First-principles data

Formula  System  Theory  Remark  Result
non-crystalline In-Ga oxide of metal composition In:Ga = 1:5  Ga atom (neighbours O at 1.90, 1.91 and 1.93 Å; H at 1.54 Å; nearest metal Ga at 2.86 Å; 1.54 Å from the defect) at interstitial H (charge -1; as H on metal; nearest metals Ga at 1.5 Å, Ga at 3.0 Å, Ga at 3.0 Å, Ga at 3.2 Å and Ga at 3.3 Å)  LAK ΔSCF on r²SCAN geometries  not checked against measurements; a learned potential made the glass; usually not the lowest form at this charge; without the cell's charged background, about 0.2 eV higher per unit of positive charge  ΔEB(Ga 2p) with respect to the pristine-film Ga average -0.18 eV
clean m-ZrO2(-111)  C atom (bonded to 3 H and N; C-N 1.46 Å) of intact adsorbed Hf(NMe2)4, 0.75 nm⁻² coverage  r²SCAN ΔSCF on r²SCAN+rVV10 geometries  not checked against measurements  C 1s core-level shift (CLS) vs. C bonded to 3 H and N in gas-phase TDMAH, averaged over 8 such atoms -0.24 eV; initial state contribution to the C 1s XPS shift relative to C bonded to 3 H and N in Hf(NMe2)4 vapour, mean of 8 such atoms 1.18 eV; final-state (screening) contribution to the C 1s core-level shift relative to C bonded to 3 H and N in gaseous Hf(NMe2)4, a mean over 8 such atoms -1.42 eV
pristine NiSi(010) in the Pnma setting with b as the smallest lattice parameter  C atom (in C2H6Pt; bonded to 3 H and Pt, and to Ni of the surface) of reacted Pt(MeCp)Me3 (split into C2H6Pt (on Ni and Si), C6H7 (on Ni and Si) and CH3 (on Si)), 0.89 nm⁻² coverage  RPBE ΔSCF on r²SCAN+rVV10 geometries  its lab check passed, but had no case like this; the thin slab distorts; the surface is metastable, as it has a lower form; other products may be lower  binding energy of the C 1s photoemission line (zero at the Fermi level, calibrated using one measured line) 283.46 eV
*Ti(CH3)Cl3 + *AlCl3 → *Ti(CH3)Cl2 + *AlCl4 on Al-terminated Al3Ti(110)  -  harmonic transition-state theory on r²SCAN+rVV10//rev-vdW-DF2  the same calculation in rev-vdW-DF2 missed its lab check on barriers; may include the slab's own magnetism; further bonds break past the saddle  log₁₀(k_−1/s⁻¹), reverse step, per site with θ = 1 for each reacting adsorbate, T = 300 °C 10.1
C-type Y2O3  Cl(O) center, total magnetization (μB): 0 for q = +1, 1 for q = 0  HISS  from an extrapolated curve; such barriers missed their lab check, and real ones can be far lower  classical barrier for electron capture at charge state +1 (configuration-coordinate diagram) 0.04 eV; electron capture barrier from Marcus theory (initial charge state +1) 0.05 eV
AlN(0001), with three F for every four top Al atoms  surface Al atom (bonded to 3 N, and to O of the adsorbate; 1.7 Å below the adsorbate-free surface's top heavy atom) beside intact adsorbed MeOH, coverage 1.00 per nm²  PBEsol ΔSCF on r²SCAN+rVV10 geometries  its lab check passed, but had no case like this; the slab has an unscreened polarization field; the slab's own field lowers the top's lines by roughly 0.55 eV against the substrate's; its calibration, in a metal, may not carry over; a bond of the surface opens  Al 2p3/2 core-level binding energy (CLBE, from the surface's pre-adsorption vacuum level, aligned to one measured peak) 80.20 eV
non-crystalline Ga-Zn oxide of metal composition Ga:Zn = 1:1  Ga atom (bonded to 4 O; 2.81 Å from the defect) at an O vacancy (charge 0; the missing O was bonded to 2 Ga and 1 Zn; nearest metals Ga at 1.6 Å, Zn at 1.7 Å, Ga at 2.8 Å, Zn at 3.0 Å and Ga at 3.2 Å)  r²SCAN  not checked against measurements; a learned potential made the glass; with the core hole its sign may differ  Ga 1s binding energy shift in the initial-state approximation, relative to the Ga mean in the pristine film 0.34 eV; Ga 1s binding energy shift without final-state effects, relative to the same atom in the absence of the defect 0.19 eV
amorphous In-Ga-Zn-O (In:Ga:Zn = 1:1:2)  O atom (neighbours Ga at 1.83 Å (which has 4 O), Zn at 1.98 Å (4 O), In at 2.11 Å (5 O)), quenched structure 8, no defects, broadening of 1 eV, energy axis shifted so the ZnO peak matches experiment  LAK with a full core hole on r²SCAN geometries  such values missed their lab check; a learned potential made the glass  leading-edge position of the O K-edge XAS at σ_abs = 0.25 Mb 531.72 eV; spectral centroid Ec of the oxygen K-edge absorption in the range 528 to 548 eV 538.63 eV; O K-edge XAS peak position (1st of 3 peaks) 533.9 eV; photon energy of O K-edge absorption peak 2 of 3 536.9 eV; position of the 3rd of 3 oxygen K-edge X-ray absorption peaks 546.3 eV